DFT results

* Nb + Ta system (two neutral atoms in free space), spin treatment: unrestricted, state: lowest found: scalar-relativistic ωB97M-V (remark: unlike r2SCAN's) net number of unpaired electrons at 1.6 Å 0.00, net number of unpaired electrons at 2 Å 2
* (Sc, W) co-doped anatase TiO₂ (2 Sc_Ti + 1 W_Ti in 8 f.u.), stress-free Cm structure, most stable atomic arrangement found: r2SCAN+rVV10 (remark: not checked against measurements) mean titanium–ligand distance 1.948 Å, effective coordination number of Ti 5.8, mean scandium–ligand distance 2.064 Å, effective coordination number of Sc 5.9, mean tungsten–ligand distance 1.904 Å, effective coordination number of W 5.8
* hydroxylated h-La₂O₃(0001) (rearranged, surface OH) after OH → Cl substitution at 7.5 nm⁻², simulation cell with a 1.20 nm² cross-section parallel to the surface: HSE06//r2SCAN+rVV10 (remark: a rebuilt layer, which a real surface needn't reach) modification-induced vacuum level shift, measured against the potential deep inside the slab 3.16 eV
* Mo(NH₂)F₄(ad) → Mo(HF)(NH)F₃(ad) step on the Mo/N termination of β-Mo₂N(001): optB88-vdW//rev-vdW-DF2 (remark: the same calculation in rev-vdW-DF2 missed its lab check) ETS − EIS, with the adsorbed reactant as initial state 1.55 eV
* the gas-phase reaction AsEtCl2 → AsCl2 + Et: a collision-limit estimate on ωB97M(2)//PBE0-D3(BJ) (remark: not checked against measurements) log10 k∞ (s⁻¹), upper bound, 200 °C -9.1, log10 k∞ (s⁻¹), upper bound, 300 °C -4.1, log10 k∞ (s⁻¹), upper bound, 400 °C -0.6
* interstitial hydrogen near the interface between amorphous Al₂O₃ and the underlying amorphous SiO₂, distance to interface 2 = 3.6 Å, in a-SiO₂, CN(O) = 1 at q = +1, CN(Si) = 1 at q = -1: HSE06 (remark: one site in one model; a metastable level; a lower state of another sort isn't counted; this method missed its lab check; includes rebonding) energy of the vertical -1 → 0 charge transition level measured from the valence band edge of amorphous Al₂O₃ 0.81 eV, Franck-Condon shift in the final state of the -1 → 0 charge transition 2.45 eV, configuration-coordinate difference ΔQ between the 0 and -1 charge states 7.5 amu^½ Å
* gas-phase ion-pair formation e⁻ + GeH2(NMe3) → GeH2⁻ + NMe3⁺ + e⁻: CCSD(T)//ωB97X-D3(BJ) (remark: not checked against measurements) 0 K thermochemical limit for the reaction 7.99 eV
* Si(111) terminated with one F per outermost Si atom, etch step (*Si)3SiF + CF2(g) → (*Si)2SiF-CF2-*Si (CF2 inserting into the Si-Si back bond), simulation cell with a 1.15 nm² cross-section parallel to the surface: HSE06-D3(BJ)//r2SCAN+rVV10 (remark: not checked against measurements) E_ads of the reactant prior to reaction (more negative = stronger binding) -0.11 eV, E(product) − E(separated reactants) -0.96 eV
* aqueous [Cu(CN)(H2O)3], roughly tetrahedral, singlet, ligand bound by 1 C; ligand, in any protonation state: cyanide: ωB97M-V/SMD//B3LYP-D4 with no outer waters highest occupied MO energy -8.809 eV, LUMO eigenvalue (state may have diffuse character) 0.707 eV, continuum solvation energy -129.2 kJ/mol, magnitude of the dipole moment 12.92 D
* Ga₂O₃ in the amorphous phase, O atom (neighbours Ga at 1.81 Å (which has 5 O), Ga at 1.90 Å (6 O), Ga at 2.23 Å (5 O)), quenched sample no. 3, free of defects: HSE06 ΔSCF on r2SCAN geometries (remark: not checked against measurements; a learned potential made the glass) XPS chemical shift ΔEb of the O 1s level relative to its mean in the defect-free film -1.11 eV
* amorphous Al₂O₃ surface with an OH density of 7.2 nm⁻², full inhibitor layer of benzenethiol (bound by PhSH + OH* → C6H5S* + H2O), A = 1.11 nm², θ = 2.7 molecules nm⁻²: HSE06-D3(BJ)//r2SCAN+rVV10 (remark: r2SCAN+rVV10 missed its lab check on layers' densities and losses; one patch of a glass that a learned potential made; the full layer is unfavourable at 200 °C and 100 Pa; the slab has a lower form) mean ΔE_rxn per molecule -0.26 eV, adsorption reaction energy of the weakest-bound molecule in the layer (negative = exothermic) 0.01 eV
* amorphous Si3N4 with 4.3 NH2 and 4.3 NH per nm², reaction [C2H3O2]* + Ru(dmbd)(CO)3 → [C2H3O2]Ru(dmbd)(CO)2* + CO (Ru(dmbd)(CO)3 = tricarbonyl(2,3-dimethylbutadiene)ruthenium) at a full inhibitor layer of acetic acid (bound by AcOH + NH2* → C2H3O2* + NH3; 4.3 per nm²), 1.16 nm² cell: optB88-vdW//r2SCAN+rVV10 (remark: not checked against measurements; from a constrained structure, not a true saddle; its edge-sharing tetrahedra may be unusually reactive; one patch of a glass that a learned potential made; the slab has a lower form; the true top may be higher) saddle-point energy relative to the isolated reactants 1.00 eV, activation energy Ea referenced to the adsorbed state 1.93 eV
* bare W(100), one impact of a neutral 8 eV He atom, incident along the normal, on a line that passes 1.16 Å from W at the top and 1.63 Å from W at the top, slab at 0 K: r2SCAN molecular dynamics (remark: not checked against measurements; one trajectory, not a mean) number of slab bonds that remain broken 0.00
* SiClN(CH₃)₂(ads) on TaSi₂(101̄2) with Si termination: rev-vdW-DF2 net QTAIM charge on the adsorbate -0.67 e, ΔΦ upon adsorption (1 adsorbate per 1.53 nm²) -0.40 eV, highest adsorbate normal-mode frequency (harmonic approximation) 3037 cm⁻¹
* a Ge dangling bond (backed by three Ge) near the interface of GeO2 on Ge(001), 1.5 Å into the Ge from interface 2, total charge 0, reaction: Ge-H → bare Ge + H in a nearby bond: r2SCAN + transition-state theory with a kT/h prefactor (remark: one path at one site in one model; may include a change elsewhere in the stack; more than one step, with one saddle converged; the products have a lower arrangement; not checked against measurements) zero-point-corrected log10 of the reverse reaction rate in s⁻¹ at 125 °C 6.6, zero-point-corrected log10 of the reverse reaction rate in s⁻¹ at 400 °C 9.4
* 3C-silicon carbide, B(Si)-B(Si) associate, most stable configuration of each charge state: r2SCAN (remark: the pair may not be bound; not checked against measurements) double acceptor level (2-/-) above Ev 0.90 eV, dε(-1/-2)/dP, referenced to the VBM -10 meV/GPa, pressure dependence of the (-1/-2) level depth below EC, d(EC − ET)/dP 7 meV/GPa